When HfGeSi in F222, orthorhombic is calculated with PET-OMat-S (machine-learned potential), the mean atomic volume is 17 Å³/atom.